{"formula": "C5Si3", "sg": "Amm2", "xc": "TASK", "mean density of states in a window of roughly ±0.2 eV centred on E_F [states/eV per atom]": 0.031}
{"formula": "ordered Mg₀.₂₅Cd₀.₇₅S", "sg": "R3m", "case": "-1.5% biaxial strain in the (10-10) plane", "xc": "mBEEF", "calculated smallest valence-to-conduction band gap at the same k-point [eV]": 2.190}
{"formula": "Sc4O4IBr3", "sg": "Cm", "xc": "HSE06+D3(BJ)", "highest Gamma-point phonon wavenumber of the calculated cell [cm⁻¹]": 621.1}
{"formula": "NaBe₄As₃", "sg": "P4/mmm", "xc": "PBEsol+SOC", "calculated energy band gap [eV]": 0.0}
{"formula": "Al3BP3Sb", "sg": "P3m1", "xc": "N12", "mean density of states in a window of roughly ±0.2 eV centred on E_F [states/eV per atom]": 0.152}
{"formula": "Ag₃Ga₃S₃Te₂Se", "sg": "P31m", "xc": "r2SCAN+D3(BJ)", "formation energy from the elements [eV/atom]": -0.2}
{"formula": "ordered CaMg₁.₅Zn₀.₅", "sg": "R-3m", "xc": "DFT (PBEsol)", "electron-phonon resistivity at 300 K [micro-ohm cm]": 16}
{"formula": "LiTaN2", "sg": "I-42d", "case": "on the lattice of LiVN2", "xc": "hybrid DFT (HSE06)", "remark": "without LO-TO splitting", "highest phonon wavenumber at q = 0 (without LO–TO splitting) [cm⁻¹]": 971}